crystal, space group, system, functional, remark, result
NiAs-type BaO, P63/mmc, "Gd(Ba) defect, substitution level 1/18", PBEsol, doubtful, substitution energy -0.66 eV
Ti4C2SbP, P-6m2, "neutral V(P) defect, 32-atom simulation cell", HSE06, -, electronic density of states near the Fermi level (within about 0.4 eV) 0.400 states/eV per atom
YScN2, I41/amd, "(110) face, 16.6 Å thick layer", LDA, -, ionisation energy 3.41 eV
BaCrP2O7, P-1, -, AM05, -, largest local spin magnetic moment μ_spin 3.712 μB
InB3N4, P3m1, "neutral B interstitial, 32-atom cell, from the pure elements", r2SCAN, -, formation enthalpy 0.58 eV
LaAuS2, C2/m, -, LDA, -, computed direct band gap 1.484 eV
Ti6PtIn, Pm-3, "neutral C(i) defect, pure-element reservoirs, 32-atom supercell", SevenNet-l3i5 (machine-learned potential), doubtful, formation enthalpy 0.39 eV
SrI2, Pbca, "(010) face, 7.6 Å thick layer", HISS, -, electron affinity χ 2.37 eV
Fr4TlBr5, I4, "(110) surface, 16.0 Å film", PBEsol, -, electron affinity χ 1.21 eV
Ba2AuSb, P4/mmm, -, r2SCAN, -, a-axis lattice constant 5.809 Å; unit-cell parameter c 4.200 Å
Sr2Pt2In, C2/c, "(100) surface, 14.9 Å film", r2SCAN+D3(BJ)-ATM, -, electronic density of states near the Fermi level (within about 0.2 eV) 0.471 states/eV per atom
NaZr2VF11, C2/m, "S substituting for F (site 4 of 5), 1 in 22", rMS-RPBEl, -, computed max. energy gap near E_F 1.922 eV; computed gap between the highest occupied and lowest unoccupied levels 0.000 eV
Mg6S5Se, C222, -, PBEsol, -, atomic volume 23.1 Å^3/atom
RuAgCu2, P3m1, "(11-20) face, 8.0 Å thick layer", BEEF-vdW, -, electronic density of states near the Fermi level (within about 0.2 eV) 0.718 states/eV per atom; spin polarization near the Fermi level 5.15 %
ScHf4Zn5, P4/mmm, "(110) face, 9.2 Å thick layer", HSE06, -, computed VBM–CBM gap 0.00 eV
Zn2SnS4, P-42m, -, SOGGA11, -, formation energy -0.45 eV per atom
SrBPO5, P3121, "neutral H(i) defect, pure-element reservoirs, 24-atom supercell", optB88-vdW, doubtful: it includes the strain energy of another functional's geometry, formation enthalpy 2.88 eV
ordered Hf0.75Zr0.25S1.25Se0.75, P3m1, "neutral V(S) defect (site 5 of 5), 36-atom simulation cell", rVV10, "doubtful: the moment doesn't fit the electron count, so bands are partly filled on this k-mesh", cell spin magnetic moment 1.399 μB; largest local spin magnetic moment μ_spin 0.197 μB
RbMgAgTe2, -, "(100) film, about 9 Å thick, with Se for the outermost Te", N12-SX, -, computed direct band gap 2.023 eV
Bi2O2Se, I4/mmm, "Si substituting for Se, 1 in 5", PBEsol, "doubtful: the moment doesn't fit the electron count, so bands are partly filled on this k-mesh", cell spin magnetic moment 1.897 μB; largest local spin magnetic moment μ_spin 0.794 μB
La3Pt3P2, -, "film, in (001) orientation,, thickness ≈ 8 Å, indices referred to the ordered cell, Pd substituted for the outermost Pt", optB86b-vdW, -, electronic density of states near the Fermi level (within about 0.2 eV) 0.542 states/eV per atom
Rh3Co2Al5, P2/m, -, PET-OMat-S (machine-learned potential), -, atomic volume 12.8 Å^3/atom
HfW3Mo4N8, Pm, "O(N) defect (site 2 of 8), substitution level 1/16", r2SCAN, -, a-axis lattice constant 5.023 Å; cell parameter along the b axis 2.880 Å; unit-cell parameter c 11.41 Å; avg. dopant–NN distance (6 neighbors) 2.280 Å; lattice volume change on a per-atom basis 0.253 %
PbCd3Se2Te2, Cm, -, DD-PBE0, -, computed max. energy gap near E_F 1.515 eV; computed gap between the highest occupied and lowest unoccupied levels 1.515 eV
chalcopyrite-type ZnSiP2, -, "Rh(Zn) defect, substitution level 1/8", WC, doubtful: it includes the strain energy of another functional's geometry, substitution energy 0.80 eV
SrPdRuGe2, I-4m2, "neutral V(Ru) defect, pure-element reservoirs, 25-atom supercell", HSE06, doubtful: it includes the strain energy of another functional's geometry, formation enthalpy 1.37 eV
α2-Ti3Al, -, "Hg(Al) defect, substitution level 1/12", HSE06, doubtful: it includes the strain energy of another functional's geometry, substitution energy 1.30 eV
rhombohedral LaNiO3, -, "Sc(Ni) defect, 25% Sc doping", r2SCAN, -, a-axis lattice constant 5.534 Å; unit-cell parameter c 13.27 Å; avg. dopant–NN distance (6 neighbors) 2.044 Å; lattice volume change on a per-atom basis 4.170 %
Y3AsS2, P-3m1, "(11-20) surface, 7.9 Å film", LDA, doubtful: it includes the strain energy of another functional's geometry, surface formation energy 1.43 J/m2
SrMgAl3, I-4m2, "neutral Mg interstitial, 45-atom cell, from the pure elements", PBEsol, doubtful, formation enthalpy 1.92 eV
ordered Sn0.5GeSi1.5N4, Cc, -, PBEsol, -, B_0 184 GPa
Ag4In, R-3m, "(0001) face, 11.7 Å thick layer", PBEsol, doubtful, electronic density of states near the Fermi level (within about 0.2 eV) 0.376 states/eV per atom